First-principles data

Formula  Space group  Case  Method  Remark  Isotropic ¹H hyperfine coupling a [MHz]  Axial ¹H hyperfine coupling b (A∥ = a + 2b) [MHz]  Net spin on the atom (in its Voronoi cell) [electrons]
theta-Al₂O₃  -  (Hᵢ + N_O) complex, charge +1, spin 1/2, on the O site with 3 Al at a mean 1.79 Å, about C1 symmetry, nucleus: H with 1 O at 1.07 Å, part of the defect, 3.15 Å from the atom with the most spin  HSE06  this charge is never the stable one  0.10  2.18  0.000
tetragonal ZrSiO₄  I4₁/amd, #141  (Hᵢ + La_Zr) complex, charge +2, spin 1, about C1 symmetry, nucleus: H with 1 O at 0.99 Å and 1 La at 2.67 Å, part of the defect, 6.53 Å from the atom with the most spin  r²SCAN on HSE06 geometries  the defect's images may have set the spin's place  -0.05  0.20  0.000